DFT results

| Compound | System | Functional | Remark | Δns in the atomic sphere relative to the same atom without the defect |
|---|---|---|---|---|
| non-crystalline InGaZnO4 | Zn atom (with a share of the trapped electrons; neighbours O at 2.01, 2.01 and 2.26 Å; nearest metal Zn at 2.44 Å; 2.42 Å from the defect) at an O vacancy (charge 0; the missing O was bonded to 1 Ga and 2 Zn; nearest metals Zn at 1.8 Å, Zn at 2.4 Å, Ga at 3.5 Å, Zn at 3.6 Å and Zn at 3.6 Å) | r²SCAN | a learned potential made the glass; it may ionize in a larger cell; includes a lasting rearrangement of the glass | 0.07 |